DFT results

crystal & symmetry & method & remark & formation energy [eV atom⁻¹] & observed \\
\hline
HfZrGe$_{2}$O$_{8}$ & No. 111 & revTPSS & doubtful: it includes the strain energy of another functional's geometry & -2.35 & - \\
FeCuGe & No. 63 & SevenNet-0 (machine-learned potential) & - & 0.06 & - \\
Mg2Ge3 & C2/m & r2SCAN & - & 0.10 & - \\
VW2S6 & Cm & MACE-MPA-0 (machine-learned potential) & doubtful: it includes the strain energy of another functional's geometry & -0.82 & - \\
Y$_{3}$Co$_{4}$As$_{4}$ & No. 71 & PET-OMat-S (machine-learned potential) & - & -0.82 & - \\
RbPb$_{2}$F$_{5}$ & No. 139 & r2SCAN+rVV10 & - & -2.70 & - \\
AuAg4 & I4/m & r2SCAN & - & -0.05 & - \\
Pt3TeS3Se2 & P3m1 & PET-MAD-S 1.6 (machine-learned potential) & doubtful: it includes the strain energy of another functional's geometry & -0.43 & - \\
Cs$_{2}$SCl$_{4}$Br$_{2}$ & No. 139 & LDA & - & -1.30 & - \\
Sr2Cu2HgO2Se2 & I4/mmm & HSE06 & doubtful: it includes the strain energy of another functional's geometry & -1.21 & - \\
LiAl$_{2}$B$_{6}$ & No. 191 & RPA@r2SCAN & - & -0.16 & - \\
V$_{6}$CrGe & No. 200 & PBEsol & - & -0.21 & - \\
VIr$_{2}$NbO$_{8}$ & No. 35 & SCAN & doubtful: it includes the strain energy of another functional's geometry & -1.91 & - \\
PtNi$_{3}$Cu$_{3}$Al & No. 160 & PBEsol & - & -0.16 & - \\
Pd$_{4}$Ag$_{5}$ & No. 12 & LDA & - & -0.05 & - \\
Ta$_{2}$TiSiC$_{4}$ & No. 156 & SCAN & - & -0.12 & - \\
Ca$_{4}$Zr$_{3}$O$_{10}$ & No. 139 & r2SCAN & - & -3.42 & - \\
scheelite CaWO$_{4}$ & - & LDA & doubtful: it includes the strain energy of another functional's geometry & -2.99 & formation enthalpy = -381.5 kcal/mol (298 K, hydrogen reduction equilibrium) \\
Sn$_{2}$Pt$_{3}$S$_{5}$Se$_{5}$ & No. 156 & r2SCAN+D3(BJ) & - & -0.47 & - \\
Y2TaNbO8 & P2 & LDA & doubtful: it includes the strain energy of another functional's geometry & -3.62 & - \\
TiTaNb$_{2}$W$_{4}$ & No. 12 & rMS-RPBEl & doubtful: it includes the strain energy of another functional's geometry & -0.03 & - \\
Mg2Lu3In & Cmmm & r2SCAN & - & -0.25 & - \\
Ir$_{4}$Cu$_{3}$Al & No. 139 & r2SCAN & - & -0.07 & - \\
La3Cu2Sn4 & C2/m & r2SCAN+rVV10 & - & -0.74 & - \\
Ti4Si3O & Cmmm & MACE-MPA-0 (machine-learned potential) & - & -0.86 & - \\
Hg$_{2}$SnS$_{2}$Te & No. 139 & LDA & doubtful: it includes the strain energy of another functional's geometry & -0.15 & - \\
Ca$_{2}$CuRh$_{3}$ & No. 166 & AM05 & doubtful: it includes the strain energy of another functional's geometry & -0.29 & - \\
MnPtPdCu & No. 216 & HSE06 & not the ground state & -0.53 & - \\
Cr2NiCu & P4/mmm & PET-OMat-S (machine-learned potential) & - & 0.18 & - \\
Y$_{2}$TiIrSi$_{2}$ & No. 115 & PBEsol & - & -0.91 & - \\
ZrTi4S10 & P-3m1 & rVV10 & - & -1.48 & - \\
Li$_{3}$MoO$_{3}$H$_{3}$ & No. 146 & RPA@r2SCAN & - & -1.22 & - \\